First-principles data

Formula & Space group & System & Method & Remark & Result \\
\hline
HfSiO$_{4}$ & I4$_{1}$/amd & N$_{\mathrm{i}}$ defect, in the lowest form on its migration path & DFT-HSE06 & not checked against measurements & relaxation volume (charge +3, Fermi level at the valence band top) 8.9 Å³; relaxation volume (charge +3, Fermi level at the conduction band bottom) 20.7 Å³ \\
Ge & Fd-3m & interstitial germanium atom at a 90° Shockley partial dislocation, Burgers vector 1/6⟨112⟩, line along ⟨110⟩, glide plane (111), core structure: glide set, with the single-period reconstruction, one defect per 16.1 Å of line & DFT-r2SCAN & - & relaxation volume (in the bulk, charge 0) 23.7 Å³ \\